When SiF₄ adsorbed on the silicon-terminated (021) face of the C49 polymorph of TiSi₂ (a axis shortest, b axis longest) is calculated with detailed balance with unit sticking on r2SCAN+rVV10//rev-vdW-DF2 (remark: the same calculation in rev-vdW-DF2 missed its lab check on binding energies), the log10 of the desorption rate constant in s⁻¹ at 200 °C is 12.9, the log10 of the desorption rate constant in s⁻¹ at 300 °C is 13.1 and the log10 of the desorption rate constant in s⁻¹ at 400 °C is 13.3.
We ran RPBE on an isolated Zr adatom on C49-type ZrSi₂(021) with Si termination (top atoms shifted to the lowest form found in the cut's own cell) (remark: the same calculation in r2SCAN missed its lab check on pure metals' adatoms; a lower path may exist; uses lower magnetic states in which it wasn't relaxed) and found that its diffusion barrier Em perpendicular to [100] is 1.40 eV and its sum of formation and migration energies for diffusion across [100], stoichiometric composition at 300 °C is 3.28 eV.
We ran CCSD(T)//ωB97X-D3(BJ) on the gas-phase DEA channel Fe(NO) + e⁻ → Fe⁻ + NO (remark: not checked against measurements; a ground state's spin is unsure) and found that its thermodynamic threshold energy at 0 K is 0.91 eV.
We ran RPA on r2SCAN's orbitals on an additional lithium atom in an a-C:H matrix with 36 atomic percent hydrogen (charge +1, mean over cells) (remark: not checked against measurements; the glass is a bond-switching model; from 1 of 2 cells) and found that its shift relative to r2SCAN in the migration barrier over 10 Å from the lowest site is -0.01 eV.
When a single Co adatom on Ir(111) (unreacted with the surface) is calculated with RPBE (remark: the same calculation in r2SCAN+rVV10 missed its lab check), the energy released on adsorbing a free atom from vacuum (positive if exothermic) is 3.43 eV.
We ran PBEsol on antipolar orthorhombic (Pbca) ZrO2 with Sn on 6.25% of the cation sites and uncompensated vacancies on 1.56% of the O sites (stress-free, one quasi-random Zr30Sn2O63 cell) (remark: not checked against measurements) and found that its ΔE relative to the polar Pca2_1 phase is -5.8 meV per formula unit.
We ran r²SCAN on the Σ13 (001) twist grain boundary in fcc Al and found that its shortest Al–Al interatomic distance is 2.58 Å.
We ran transition-state theory on ωB97M-V//r2SCAN+rVV10 on MoO2Cl2 adsorbed on a full inhibitor layer of ethanol (bound by EtOH + OH* → C2H5O* + H2O; 3.4 per nm²) on model native oxide of W: a-WO₃, 4.1 OH nm⁻² (1.46 nm² cell) (remark: not checked against measurements; one patch of a glass that a learned potential made; with estimated vibrations) and found that its activation energy for molecular desorption from the Arrhenius equation at 400 °C is 0.78 eV, its base-10 logarithm of the rate constant for desorption of the intact molecule in s⁻¹ at 250 °C is 9.7, its base-10 logarithm of the rate constant for desorption of the intact molecule in s⁻¹ at 400 °C is 11.4 and its base-10 logarithm of the rate constant for desorption of the intact molecule in s⁻¹ at 550 °C is 12.4.
When the reaction Sc(acac)* + H* → Sc* + Hacac* on Al/Sc-terminated Al3Sc(111) (Hacac: acetylacetone (enol), acac: acetylacetonate) is calculated with rev-vdW-DF2 (remark: this method puts whole depositions too far uphill), the reaction energy at infinite separation of the adsorbed species is 2.52 eV.
When [12̄10] symmetric tilt grain boundary with (101̄4) boundary plane in hcp Ru is calculated with PBEsol (remark: not checked against measurements), the separation energy is 5.02 J m⁻².
We ran ωB97M(2)//PBE0-D3(BJ) on the gas-phase reaction SiHBr3 → SiHBr2 + Br and found that its bond dissociation enthalpy at 298 K is 381.1 kJ/mol.
We ran rev-vdW-DF2 on NH adsorbed on the bare (111) facet of Cu (coverage 1.14 per nm², intact) (remark: the same calculation in r2SCAN+rVV10 missed its lab check) and found that its adsorption energy (negative if bound) is -3.90 eV.
When the gas-phase reaction [Hf(SH)4]2 → 2 Hf(SH)4 is calculated with CCSD(T)//PBE0-D3(BJ) (remark: not checked against measurements), the heat of dissociation at 298 K is 142.0 kJ/mol.
We ran a collision-limit estimate on CCSD(T)//PBE0-D3(BJ) on the gas-phase reaction TiF3Cl → TiF2Cl + F (remark: not checked against measurements) and found that its log10 of the upper limit to the high-pressure-limit rate constant (s⁻¹) at 200 °C is -41.9, its log10 of the upper limit to the high-pressure-limit rate constant (s⁻¹) at 300 °C is -31.5 and its log10 of the upper limit to the high-pressure-limit rate constant (s⁻¹) at 400 °C is -24.3.
We ran ωB97M-V//ωB97X-D3(BJ) on gaseous Ni(NH2)2 (name: diamidonickel) (remark: not checked against measurements; a ground state's spin is unsure; spin-contaminated) and found that its adiabatic ionisation energy is 8.35 eV.
When the band of the wag of NH2 bonded to Si (mixed with the Si-N stretch of NH2 bonded to Si; 2 modes per cell) at the reacting site after the step N-H* + HfCl4 → N-HfCl3* + HCl on NH₂-terminated α-cristobalite SiO₂(101) (4.9 NH₂/nm²) (1.6 nm² cell) is calculated with rev-vdW-DF2 (remark: not checked against measurements; one of several forms of this termination; the product may have lower forms; less sure, as it couples to atoms that were held), the infrared band strength per cell for out-of-plane polarisation is 11 km/mol.
We ran r2SCAN+rVV10 on polar o-HfO₂ co-doped on the cation sublattice with Lu (12.5%) and Ta (12.5%) (stress-free, one quasi-random Hf24Lu4Ta4O64 cell) (remark: not checked against measurements) and found that its Hill average of the bulk modulus, KH is 217 GPa and its Hill-averaged shear modulus is 115 GPa.
We ran r²SCAN on a H-for-As substitution in zinc-blende AlAs (neutral, H relaxed off the site, like an interstitial beside a vacancy) and found that its off-center displacement of H is 1.36 Å.
We ran r2SCAN-D4/SMD//B3LYP-D4 on H₃O⁺-assisted cleavage of the In–N bond by HF in water for the In(OH)F(H₂O)-NHIn(OH)₂(H₂O) cluster model of InN (3 further explicit waters, etchant at 1 mol/L, its parts already together, a path on which the metal first binds the new group) (remark: this method missed its lab check; includes the metal's uptake of water; the metal may hold too few waters; forms with a further bridge, which can be much lower, were left out) and found that its relative Gibbs energy of the pre-reactive complex (25 °C, separated reactants as zero) is -103.6 kJ/mol, its activation free energy from the separated reactants to the first transition state (In–F bond formation) at 25 °C is -97.4 kJ/mol, its G(intermediate) − G(separated reactants) at 25 °C (bond intact, new non-aqua ligand on the metal) is -131.6 kJ/mol, its ΔG(TS2, In–N cleavage + H transfer) vs. separated reactants at 25 °C is -52.2 kJ/mol and its Gibbs energy ΔG of the post-reactive complex relative to the reactants at infinite separation (25 °C) is -138.1 kJ/mol.
When Ta in place of one Mo atom in the top plane of the stepped Mo(321) surface is calculated with BEEF-vdW on rescaled rev-vdW-DF2 geometries (remark: the same calculation in rev-vdW-DF2 missed its lab check on pure metals), the Ta_Mo defect formation energy with chemical potentials from solid Ta and solid Mo is -0.24 eV and the segregation energy relative to the equivalent site 4.0 Å below the surface (negative if this site is favored) is 0.27 eV.
When gaseous W(CO)2⁻ (doublet, anion of: dicarbonyltungsten) is calculated with ωB97X-D3(BJ), the zero-point vibrational energy is 0.426 eV, the lowest vibrational frequency in the harmonic approximation is 110 1/cm and the highest harmonic frequency ω_max is 1932 1/cm.
When a C atom (in C9H24HfN3; bonded to 2 H, N and C; one of 3 alike) of the adsorbed product of the step O-H* + Hf(NEtMe)4 → O-Hf(NEtMe)3* + HNEtMe on Si(100)-(2×1) with every dimer capped by one OH and one H, the OH groups aligned on one side of the row (coverage 0.85 per nm²) is calculated with r2SCAN ΔSCF on r2SCAN+rVV10 geometries (remark: not checked against measurements; the product may have lower forms), the EB(C 1s) − EB(C 1s of C bonded to 2 H, N and C in gas-phase Hf(NEtMe)4) is -0.78 eV, the initial-state part of the C 1s shift (relative to C bonded to 2 H, N and C in gaseous Hf(NEtMe)4) is 0.52 eV and the final-state (screening) part of the C 1s shift (relative to C bonded to 2 H, N and C in gaseous Hf(NEtMe)4) is -1.30 eV.
When Hf(NMe2)4 adsorbed on bare monoclinic HfO2(001) (coverage 0.95 per nm², intact) is calculated with rev-vdW-DF2//r2SCAN+rVV10 (remark: not checked against measurements; partly dissociated, with a bond stretched by over 18%; the clean slab may have lower forms), the adsorption energy (negative if bound) is -4.35 eV.
We ran HSE06 on r2SCAN+rVV10 geometries on antipolar orthorhombic (Pbca) ZrO2 with Mg on 3.12% of the cation sites and compensating vacancies on 1.56% of the O sites (clamped to the polar phase's (111) plane at -2% biaxial strain, in its own lowest orientation, one quasi-random Zr31MgO63 cell) (remark: not checked against measurements) and found that its highest occupied state relative to that of the polar Pca2_1 film (anion alignment) is -0.10 eV and its ΔE_CBM vs polar Pca21 film (anion alignment) is 0.01 eV.
We ran CCSD(T) with measured sublimation enthalpies and rev-vdW-DF2's formation energy of the solid on the reaction 3 RhCl(PF3)2(g) + 11/6 Si3H8(g) → Rh3Si4(s) + 6 PF3(g) + 3/2 SiCl2(g) + 22/3 H2(g) and found that its 298 K reaction enthalpy is -7.44 eV.
When the gas-phase reaction SiH(NMe2)3 + HF → SiHF(NMe2)2 + HNMe2 is calculated with PBE0-D3(BJ) (remark: not checked against measurements), the ΔH_298K for the reaction is -84.0 kJ/mol and the reaction entropy at a temperature of 298 K and a pressure of 1 bar is 38 J/(mol K).
When slip by 1/3[2-1-10] on (01-11) in AuSn (space group P63/mmc) (between atomic planes 1.30 Å apart) is calculated with LDA on r2SCAN geometries (remark: not checked against measurements), the γ_usf with in-plane atomic positions held fixed and relaxation along the plane normal is 835 mJ/m².
We ran r²SCAN on C11b WSi₂ with Cu substituted on Si sites at the (112)[11̄0] symmetric tilt grain boundary (substituting on the most compressed Si site, one solute atom per 0.82 nm²) (remark: not checked against measurements) and found that its solute segregation energy, referenced to a substitutional site in bulk WSi₂ (negative values favour segregation) is -0.19 eV.
We ran LDA on tetragonal HfO₂:La,Nb (P42/nmc, 3.12% La and 3.12% Nb relative to all cations) (stress-free, one quasi-random Hf30LaNbO64 cell) (remark: the same calculation in r2SCAN+rVV10 missed its lab check; the tetragonal cell is distorted, and is tetragonal only on average) and found that its ΔE relative to the polar Pca2_1 phase is 56.5 meV per formula unit.
When interstitial Mo in In4AsP3 (space group P-43m) (an ordered alloy) is calculated with DD-RSH-CAM (remark: a lower state may be missing; this method missed its lab check on levels), the no-phonon line energy for electron trapping by the defect in charge state +3 is 0.78 eV.
We ran r²SCAN on a Ga atom (bonded to 4 O; 3.42 Å from the defect) at an O vacancy (charge 0; the missing O was bonded to 2 In and 1 Ga; nearest metals Ga at 1.9 Å, In at 1.9 Å, In at 2.4 Å, Zn at 3.3 Å and Zn at 3.4 Å) in low-density a-InGaZnO₄ (ρ = 4.75 g/cm³) (remark: not checked against measurements; a learned potential made the glass; the structure isn't a minimum in HSE06; with the core hole its sign may differ) and found that its initial-state Ga 1s binding energy relative to the average for gallium in the defect-free film is 0.23 eV and its Ga 1s BE shift (initial state only, same atom, defective minus pristine) is 0.32 eV.
When nitrogen incorporated in place of oxygen in an amorphous In-Zn-O network (In-to-Zn ratio of 1 to 3) (at an O site originally bonded to Zn at 1.92 Å, Zn at 1.96 Å, Zn at 1.99 Å, Zn at 2.02 Å) is calculated with DD-PBE0 (remark: a learned potential made the glass; not checked against measurements, and a related check on crystals missed; one site in one model), the reaction energy for filling the oxygen vacancy with ½N₂ (charge state 0 → -1, Fermi level at the CBM, negative if favorable) is 0.87 eV and the reaction energy for filling the oxygen vacancy with ½N₂ (charge state +2 → -1, Fermi level at the CBM, negative if favorable) is 0.98 eV.